Simulation summary

formula, symmetry, case, method, remark, result
BaIn₂O₄ (barium indium oxide), "P2₁/m, No. 11", "gallium-for-indium substitution (site 1 of 2), 1 in 8", r2SCAN, -, "lattice constant a 6.314 Å; length of lattice vector b 4.334 Å; lattice constant c 8.037 Å; ⟨dNN⟩ (dopant site, 6-fold coordination) 2.076 Å; volume change per atom -1.990 %"
Rb₂PdH₄ (rubidium palladium hydride), "I4/mmm, No. 139", "(100) surface, 12.0 Å film", PBEsol, -, IP 4.63 eV
GdBiO4, C2/c, "Sn substituting for Bi, 1 in 4", r2SCAN, -, substitution energy E_sub -0.92 eV
Ag₄SnSb (silver tin antimonide), "P4/mmm, No. 123", "(101) surface, 13.6 Å film", PBEsol, doubtful, density of states within about 0.2 eV of the Fermi energy 0.353 states/eV per atom
MnCo₄Ga₃ intermetallic, "R3̄m, No. 166", "germanium-for-gallium substitution (14-fold site), 1 in 12", PBEsol, "doubtful: the average over energy may be far from the value at the Fermi level itself, and can even change the other way", spin polarisation of the electronic states near the Fermi level 33.30 %
La₂Ag₃GaAl₄ intermetallic, "P4̄m2, No. 115", "cadmium-for-gallium substitution, 1 in 4", HSE06, -, density of states within about 0.4 eV of the Fermi energy 0.393 states/eV per atom
CN, "Pnnm, No. 58", "cobalt-for-carbon substitution, 1 in 16", DD-RSH-CAM, -, calculated widest DOS gap near the Fermi level EF 3.096 eV; calculated HOMO-LUMO energy gap ΔEHL 3.096 eV; M_tot per cell 1 μ_B; largest local magnetic moment (spin contribution) 0.711 μ_B
ordered Cu₂Te₀.₅Se₂.₅, "Pmmn, No. 59", "antimony-for-selenium substitution (next to 4 Cu), 1 in 20", HSE06, doubtful: it includes the strain energy of another functional's geometry, substitution energy E_sub 0.77 eV